Simulation summary

* Ge(100)-(2×1) with one OH and one H on each dimer (OH all on the same side of the row) and adsorbed SiHCl3, coverage 0.78 per nm², intact: ωB97M-V//r2SCAN+rVV10 (remark: not checked against measurements; at best metastable, as a reacted form is lower in r2SCAN+rVV10) adsorption energy (negative if bound) -0.64 eV
* RuO4 on a chlorinated rutile TiO2(110) slab with 2.6 terminal and 2.6 bridging Cl per square nanometre, coverage 0.87 per nm², intact: HSE06-D3//r2SCAN+rVV10 (remark: not checked against measurements; depends on the slab's thickness) adsorption energy (negative if bound) -1.15 eV
* Ir(acac)(CO)2 adsorbed on Ir(211) precovered with 1.6 acac per nm², 1.82 nm² cell, acac: acetylacetonate: optB88-vdW//rev-vdW-DF2 (remark: the same calculation in rev-vdW-DF2 missed its lab check on clean surfaces; the layer rearranges into a higher form than its reference, and a lower one may exist; the layer has a lower arrangement that the search missed; the search may have missed a lower arrangement of the layer) adsorption energy (negative if bound) -3.47 eV, change in adsorption energy from the clean surface (positive if weaker) 0.77 eV
* C2H4 on bare beta-Ga2O3(010), coverage 0.73 per nm², intact: r2SCAN+rVV10 (remark: the surface is metastable, as it has a lower form; a bond of the surface opens) adsorption energy (negative if bound) -1.93 eV
* RuH2(PF3)4 on Al-terminated RuAl(100) with 1.9 preadsorbed CH3CH(CH2)CH3 per nm², 1.61 nm² cell: rev-vdW-DF2 (remark: this method missed its lab check on clean surfaces; an adsorbed state may be short-lived) adsorption energy (negative if bound) -0.87 eV
* RuCl2(CO)3(ads) on Al-precovered Ru(0001) with an Al areal density of 13.2 × 10^14 cm⁻², 1.59 nm² cell: rev-vdW-DF2 (remark: this method missed its lab check on clean surfaces; an adsorbed state may be short-lived; it may split as it lands; the search may have missed a lower arrangement of the layer) adsorption energy (negative if bound) -3.77 eV
* Al(CH2CHCH2)Cl2* on Al-terminated Ni2Al3(10-11): rev-vdW-DF2 (remark: this method missed its lab check) adsorption energy (negative if bound) -2.80 eV, formation energy (against Al(s), CH4(g), HCl(g) and H2(g)) -1.55 eV
* TiI4 adsorbed on Al-terminated γ-TiAl(110) precovered with 17.5 Al per nm², 1.37 nm² cell: optB88-vdW//rev-vdW-DF2 (remark: the same calculation in rev-vdW-DF2 missed its lab check on clean surfaces; an adsorbed state may be short-lived; it may split as it lands) adsorption energy (negative if bound) -2.03 eV
* SiCl4 on Si-terminated Mo3Si(110) with 3.7 preadsorbed PF3 per nm², 1.35 nm² cell: optB88-vdW//rev-vdW-DF2 (remark: the same calculation in rev-vdW-DF2 missed its lab check on clean surfaces) adsorption energy (negative if bound) -0.71 eV, change in adsorption energy from the clean surface (positive if weaker) -0.17 eV
* HCOOH on EtCp-precovered Rh(211) (1.7 EtCp/nm²), 1.78 nm² cell: r2SCAN+rVV10//rev-vdW-DF2 (remark: the same calculation in rev-vdW-DF2 missed its lab check on clean surfaces; the slab's lower magnetic state isn't used) adsorption energy (negative if bound) -1.19 eV
* RuCp2 adsorbed on α-cristobalite SiO2(101) with 4.9 OCH3 per nm², coverage 0.61 per nm², intact: rev-vdW-DF2//r2SCAN+rVV10 (remark: not checked against measurements; distant slab atoms move, so it may depend on the cell's size) adsorption energy (negative if bound) -0.45 eV
* acetic acid adsorbed on fluorinated α-Al2O3(1-102), with 8.2 terminal F and 8.2 bridging F per nm², coverage 0.82 per nm², intact: r2SCAN+rVV10 (remark: not checked against measurements; the surface is metastable, as it has a lower form; a bond of the surface opens) adsorption energy (negative if bound) -2.51 eV
* SiCl4 adsorbed on Si-terminated IrSi(011) (axes b < a < c) precovered with 7.6 Cl per nm², 1.57 nm² cell: RPBE//rev-vdW-DF2 (remark: the same calculation in rev-vdW-DF2 missed its lab check on clean surfaces) adsorption energy (negative if bound) 0.18 eV, change in adsorption energy from the clean surface (positive if weaker) -0.10 eV
* AlEt3 adsorbed on bare monoclinic HfO2(001), coverage 0.95 per nm², intact: ωB97M-V//r2SCAN+rVV10 (remark: not checked against measurements; counts from the monomer, though the vapour can be largely dimers; the surface is metastable, as it has a lower form; at best metastable, as a reacted form is lower in r2SCAN+rVV10) adsorption energy (negative if bound) -2.74 eV
* HBr on the Sc/Si-terminated ScSi(010) surface (c < a < b setting): RPBE//rev-vdW-DF2 (remark: the same calculation in rev-vdW-DF2 missed its lab check; some starts fell apart, so it may be short-lived) adsorption energy (negative if bound) -0.05 eV
* AlEt3 adsorbed on bare In0.5Ga0.5As(110), coverage 0.69 per nm², intact: r2SCAN+rVV10 (remark: this method missed its lab check; the alloy is an ordered stand-in; counts from the monomer, though the vapour can be largely dimers) adsorption energy (negative if bound) -1.60 eV
* WCl5 on pristine cubic (bixbyite) Y2O3(111), coverage 0.52 per nm², intact: r2SCAN+rVV10 (remark: not checked against measurements) adsorption energy (negative if bound) -4.41 eV
* atomic Cl adsorbed on Ni-terminated δ-Ni2Si(100) (axes b < a < c) precovered with 5.7 Cl per nm², 1.05 nm² cell: rev-vdW-DF2 (remark: this method missed its lab check on clean surfaces) adsorption energy (negative if bound) -3.23 eV, change in adsorption energy from the clean surface (positive if weaker) 0.33 eV
* cyclo[CH(SiI3)CHCHCHCH] on the Si/Ti-terminated C54 TiSi2(131) surface (a < b < c setting): rev-vdW-DF2 (remark: this method missed its lab check; some starts fell apart, so it may be short-lived) adsorption energy (negative if bound) -2.39 eV, formation energy (against HI(g), SiH4(g), CH4(g) and H2(g)) 1.42 eV
* adsorption structure of CH3 on bare, non-hydroxylated m-ZrO2(-111), coverage 0.75 per nm², intact: HSE06-D3//r2SCAN+rVV10 (remark: not checked against measurements) adsorption energy (negative if bound) -0.48 eV
* SiH2I2 adsorbed on Si-terminated PtSi(011) (axes b < a < c) precovered with 4.4 PF3 per nm², 1.58 nm² cell: RPBE//rev-vdW-DF2 (remark: the same calculation in rev-vdW-DF2 missed its lab check on clean surfaces; the layer has a lower arrangement that the search missed; the search may have missed a lower arrangement of the layer) adsorption energy (negative if bound) 0.49 eV
* Al(CH3)2Cl adsorbed on an aluminum-terminated Al3Ti(110) slab precovered with 6.4 iodine atoms per nm², 1.4 nm² cell: optB88-vdW//rev-vdW-DF2 (remark: the same calculation in rev-vdW-DF2 missed its lab check on clean surfaces; the surface itself rearranges; the layer rearranges into a lower form than its reference; an adsorbed state may be short-lived) adsorption energy (negative if bound) -0.57 eV
* adsorbed ethanol on the bare (111) surface of gold, coverage 0.86 per nm², intact: r2SCAN+rVV10 (remark: this method missed its lab check; the real surface's reconstruction is left out) adsorption energy (negative if bound) -0.58 eV
* CH3CH2I(ads) on F-precovered Mo(110) with an F areal density of 10.7 × 10^14 cm⁻², 1.12 nm² cell: rev-vdW-DF2 (remark: this method missed its lab check on clean surfaces; the layer has a lower arrangement that the search missed) adsorption energy (negative if bound) -1.00 eV, change in adsorption energy from the clean surface (positive if weaker) 0.40 eV